Bi substituting for Se (site 4 of 5) in a sheet of Sn3SSe5 (1 in 15) was studied in r2SCAN (remark: doubtful), where its work function equals 5.53 eV.
Within PBEsol, the (100) surface of TiNiGeSi (Pmn21) (5.7 Å film) is found to have a work function of 4.48 eV.
Within r2SCAN, the (101) surface of Na2Zn (I4/mcm) (9.0 Å film) is found to have a work function of 2.72 eV.
Within PBEsol, C40 VSi2(0001) (film thickness 10.6 Å) is found to have a work function of 4.06 eV. Measurements on VSi2 (P6222) find a work function of 3.2 eV (298 K).
MoPt2-type VPt2(010) (No. 71) (film thickness 3.8 Å) was studied in PBE, where its work function equals 5.22 eV.
Within PBEsol, a 2D sheet of NbWS4 (No. 8) (2 monolayers) is found to have a work function of 5.96 eV.
A slab model of the (10-10) surface of MoC (thickness: approx. 8 Å) was studied in PBEsol, where its work function equals 4.65 eV.
The (0001) surface of hcp Ag (P63/mmc) (7.1 Å film) was studied in r2SCAN, where its work function equals 4.49 eV. Experimentally, Ag (Fm-3m) has a work function of 4.3 eV (approximate).
NiZnSe2(11-20) (No. 166) (film thickness 5.4 Å) was studied in LDA, where its work function equals 5.02 eV.
Within PBEsol, HfNiSi2(100) (No. 31) (film thickness 7.7 Å) is found to have a work function of 4.19 eV.
A 2D sheet of NbWTe4 (No. 8) (thickness 1 layer) was studied in PBE+D3(BJ), where its work function equals 4.91 eV.
Within PBEsol, the (010) surface of HfZrMo2C4 (C2/m) (4.7 Å film) is found to have a work function of 3.91 eV.
Ti3CN2(10-10) (No. 164) (film thickness 7.9 Å) was studied in LDA, where its work function equals 4.12 eV.
C14 HfAl2(10-10) (No. 194) (film thickness 13.5 Å) was studied in LDA, where its work function equals 4.13 eV.
Nb2Mo3(100) (No. 12) (film thickness 6.5 Å) was studied in PBEsol, where its work function equals 4.13 eV.
Within LDA, CsMn2P2(101) (No. 139) (film thickness 11.1 Å) is found to have a work function of 3.98 eV.
Within PBE+D3(BJ), a sheet of PdNb2S6 (C2/m) (2 layers) is found to have a work function of 5.62 eV.
CoAl2(001) (No. 139) (film thickness 4.1 Å) was studied in PBE, where its work function equals 3.81 eV.
ZrNbC2(11-20) (No. 166) (film thickness 9.7 Å) was studied in PBE, where its work function equals 3.47 eV.
FeB4(001) (No. 58) (film thickness 7.5 Å) was studied in PBE (remark: doubtful), where its work function equals 5.36 eV.
Within PBE+D2, a 2D sheet of ordered Zr0.5Ti0.5Se2 (No. 10) (2 monolayers) is found to have a work function of 5.34 eV.
A (11-20) film of MgLu (about 10 Å thick, with Y for the outermost Lu) was studied in PBEsol, where its work function equals 3.17 eV.
Within PBE+D3(BJ), a 2D sheet of BiVC2 (No. 156) (thickness 1 layer) (remark: doubtful) is found to have a work function of 4.30 eV.
TaTiSi4(110) (No. 22) (film thickness 6.2 Å) was studied in PBEsol, where its work function equals 4.28 eV.
Within PBE+D3(BJ), a 2D sheet of MoReSe4 (No. 8) (2 monolayers) is found to have a work function of 4.16 eV.
Within PBE, Ta2TiC3(001) (No. 71) (film thickness 14.1 Å) is found to have a work function of 4.04 eV.
Within r2SCAN, the (110) surface of LiNi2Sn (Fm-3m) (4.2 Å film) is found to have a work function of 3.82 eV.
A 2D sheet of ordered W0.25Mo0.75Se0.5Te1.5 (No. 6) (2 monolayers) was studied in r2SCAN (remark: doubtful), where its work function equals 4.94 eV.
Within PBEsol, θ-TaN(11-20) (film thickness 7.3 Å) is found to have a work function of 4.46 eV. Measurements on TaN (phase not stated) find a work function of 4.3 eV (film, approximate, gate metal).
Within RPBE, CdAl2(100) (No. 71) (film thickness 7.2 Å) is found to have a work function of 3.75 eV.
Ni2AuInBi(11-20) (No. 156) (film thickness 6.5 Å) was studied in LDA, where its work function equals 4.59 eV.
Within LDA, the (101) surface of θ-Al2Cu (I4/mcm) (3.8 Å film) is found to have a work function of 4.64 eV.